{"compound": "BePO3F", "space_group": "C2/m", "method": "r2SCAN+rVV10", "net magnetic moment [μB/atom]": 0.00}
{"compound": "BaMgF4", "space_group": "Cmc21", "method": "r2SCAN", "net magnetic moment [μB/atom]": 0.00}
{"compound": "Ag3BO3", "space_group": "R32", "method": "r2SCAN", "net magnetic moment [μB/atom]": 0.00}
{"compound": "RbLiTeO3", "space_group": "P6_3", "method": "PBE", "net magnetic moment [μB/atom]": 0.00}
{"compound": "Cs3Ca2MgBi3", "space_group": "Pmmn", "method": "r2SCAN+rVV10", "net magnetic moment [μB/atom]": 0.00}
{"compound": "LiB", "space_group": "P6/mmm", "method": "r2SCAN", "net magnetic moment [μB/atom]": 0.00}
{"compound": "ZnH2P2O5", "space_group": "I4_1", "method": "PBE", "net magnetic moment [μB/atom]": 0.00}
{"compound": "RhI2Br", "space_group": "C2/m", "method": "r2SCAN+rVV10", "net magnetic moment [μB/atom]": 0.00}
{"compound": "Li3ZnInSi2", "space_group": "R3m", "method": "r2SCAN+rVV10", "net magnetic moment [μB/atom]": 0.00}
{"compound": "Gd3ZrSbAs3", "space_group": "Pm-3m", "method": "r2SCAN", "net magnetic moment [μB/atom]": 0.00}
{"compound": "HS2O3Cl3", "space_group": "P-1", "method": "r2SCAN+D4", "net magnetic moment [μB/atom]": 0.00}
{"compound": "SrSiOTeSe", "space_group": "P212121", "method": "HSE06+D3", "net magnetic moment [μB/atom]": 0.00}
{"compound": "HgPt(CN)2", "space_group": "P2_1", "method": "r2SCAN+rVV10", "net magnetic moment [μB/atom]": 0.00}
{"compound": "HfRe2", "space_group": "P6_3/mmc", "method": "PBEsol", "net magnetic moment [μB/atom]": 0.00}
{"compound": "Li3AlSb2", "space_group": "I-42d", "method": "PBE", "net magnetic moment [μB/atom]": 0.00}
{"compound": "TbFeH3", "space_group": "Pm-3m", "method": "PBE", "remark": "4f moments left out", "net magnetic moment [μB/atom]": 0.00}
{"compound": "CdBeTe2", "space_group": "Pna2_1", "method": "r2SCAN", "net magnetic moment [μB/atom]": 0.00}
{"compound": "LiTl3F6", "space_group": "Fm-3m", "method": "HSE06", "net magnetic moment [μB/atom]": 0.00}
{"compound": "NbAg", "space_group": "P4/nmm", "method": "r2SCAN", "net magnetic moment [μB/atom]": 0.00}
{"compound": "RbNi2O4", "space_group": "P2_1/m", "method": "r2SCAN", "net magnetic moment [μB/atom]": 0.14}
{"compound": "Hf2AlH", "space_group": "I4/mcm", "method": "r2SCAN", "net magnetic moment [μB/atom]": 0.00}
{"compound": "Sc2RhAuSb2", "space_group": "I-42d", "method": "PBE", "net magnetic moment [μB/atom]": 0.00}
{"compound": "AgVWO6", "space_group": "Cm", "method": "r2SCAN", "net magnetic moment [μB/atom]": 0.00}
{"compound": "Rb3TlY2O6", "space_group": "C2/m", "method": "r2SCAN", "net magnetic moment [μB/atom]": 0.00}
{"compound": "Sm(SeO3)F", "space_group": "P21/m", "method": "r2SCAN", "remark": "4f moments left out", "net magnetic moment [μB/atom]": 0.00}
{"compound": "Ti3CuC", "space_group": "Pm-3m", "method": "r2SCAN", "net magnetic moment [μB/atom]": 0.00}
{"compound": "FeIn2O4", "space_group": "I4_1/amd", "method": "r2SCAN+U", "net magnetic moment [μB/atom]": 0.00}
{"compound": "LaBi3Fe4O12", "space_group": "Pm", "method": "r2SCAN+U", "net magnetic moment [μB/atom]": 0.00}
{"compound": "Li2MgF4", "space_group": "Imma", "method": "r2SCAN+U", "net magnetic moment [μB/atom]": 0.00}
{"compound": "FrSbS2", "space_group": "P2_1/c", "method": "r2SCAN+rVV10", "net magnetic moment [μB/atom]": 0.00}
{"compound": "ScFe6Ga6", "space_group": "P6/mmm", "method": "r2SCAN", "remark": "the magnetic order is undecided", "net magnetic moment [μB/atom]": 0.00}
{"compound": "HfZr3Ni2", "space_group": "Fmm2", "method": "r2SCAN", "net magnetic moment [μB/atom]": 0.00}